Computed values

formula & case & theory & result \\
\hline
polar orthorhombic (Pca21) HfO2 with Be on 3.12% of the cation sites and compensating vacancies on 1.56% of the O sites & (001) film at +2% biaxial strain, one quasi-random Hf31BeO63 cell & r2SCAN+rVV10 & mean q$_{B}$(Be) 1.76 e; mean q$_{B}$(Hf) 2.73 e; mean q$_{B}$(O) -1.37 e \\
polar orthorhombic (Pca21) ZrO2 with Be on 3.12% of the cation sites and compensating vacancies on 1.56% of the O sites & (111) film at +2% biaxial strain, one quasi-random Zr31BeO63 cell & r2SCAN+rVV10 & mean q$_{B}$(Be) 1.76 e; mean q$_{B}$(Zr) 2.69 e; mean q$_{B}$(O) -1.35 e \\
polar Pca2₁ phase of Hf$_{0.5}$Zr$_{0.5}$O$_{2}$ with 3.12 cat.% Be and compensating vacancies on 1.56% of O sites & cell and ions relaxed to zero stress, single Zr$_{16}$Hf$_{15}$BeO$_{63}$ SQS cell & r2SCAN+rVV10 & mean q$_{B}$(Be) 1.76 e; mean q$_{B}$(Hf) 2.73 e; mean q$_{B}$(Zr) 2.69 e; mean q$_{B}$(O) -1.36 e \\
wurtzite BeO with Zn on 8.33% of the cation sites & stress-free, one quasi-random Be44Zn4O48 cell & r2SCAN+rVV10 & mean q$_{B}$(Be) 1.76 e; mean q$_{B}$(Zn) 1.29 e; mean q$_{B}$(O) -1.72 e \\